First-principles data

AlNbO3 [Pmn21] was studied in r2SCAN, Reuss's bound at 300 K, where its Reuss bulk modulus at 300 K by r2SCAN equals 134.2 GPa.